Simulation summary

formula & symmetry & system & theory & remark & result \\
\hline
Hf(cyclo[CCHCHCHCH])Cp(NH)Cl adsorbed on Hf/N-terminated HfN(100) & - & - & rev-vdW-DF2 & - & intra-adsorbate Hf–Cl bond length 2.60 angstrom; intra-adsorbate Hf–N bond length 2.01 angstrom \\
AlN in the flat-layer P6_3/mmc-type hexagonal structure (planarity imposed), with Ca on 16.7% and Sn on 16.7% of cation sites & - & stress-free, one quasi-random Al32Ca8Sn8N48 cell & PBEsol & not checked against measurements & total energy relative to the wurtzite structure 207.7 meV per formula unit \\
*CHC(O)CHCC → *CHCCHCC + *O on the Al/Ru-terminated RuAl(110) facet & - & - & harmonic transition-state theory on r²SCAN+rVV10//rev-vdW-DF2 & the same calculation in rev-vdW-DF2 missed its lab check on barriers; the slab's lower magnetic state isn't used & decadic logarithm of the forward rate coefficient in s⁻¹ at 200 °C 5.2; decadic logarithm of the forward rate coefficient in s⁻¹ at 300 °C 6.6; decadic logarithm of the forward rate coefficient in s⁻¹ at 400 °C 7.7; log10 of the reverse reaction rate per site in s⁻¹ at unit coverages and 300 °C -3.0 \\
α-Al2O3 & R-3c & C on O's site next to Zr on Al's site, charge +1, C1 symmetry, atom: the defect's C, with 1 O, 3 Al and 1 Zr as neighbours & r2SCAN & - & Einstein frequency along the stiffest axis (all other atoms fixed) 819 cm^-1; ν̃_E (intermediate-stiffness axis, all other atoms fixed) 726 cm^-1; Einstein wavenumber along the softest principal axis (all other atoms fixed) 567 cm^-1 \\